DFT results

According to PBEsol ΔSCF on r²SCAN+rVV10 geometries, a surface In atom (bonded to 3 P, and to Cl of the adsorbate; 0.2 Å below the adsorbate-free surface's top heavy atom) beside reacted SiH2Cl2 (split into ClH2Si (on P) and Cl (on In)) on pristine InP(110) (coverage 0.68 per nm²) (remark: its lab check passed, but had no case like this; its calibration, in a metal, may not carry over; other products may be lower) has a core-level In 3d5/2 binding energy (from the vacuum level of the adsorbate-free surface, calibrated to one measured line) of 449.20 eV.
According to r²SCAN ΔSCF on r²SCAN+rVV10 geometries, a surface In atom (bonded to 5 O; 1.5 Å below the adsorbate-free surface's top heavy atom) beside the adsorbed product of the step O-ZnEt* + H2O → O-Zn(OH)* + C2H6 (earlier: ZnEt2 binds at O-H and loses Et as C2H6) on OH-terminated bixbyite In₂O₃(111) with a bridging OH density of 3.4 nm⁻² (coverage 0.56 per nm²) (remark: its lab check passed, but had no case like this; its calibration, in a metal, may not carry over; the product may have lower forms) has a core-level In 3d5/2 binding energy (from the vacuum level of the adsorbate-free surface, calibrated to one measured line) of 448.77 eV.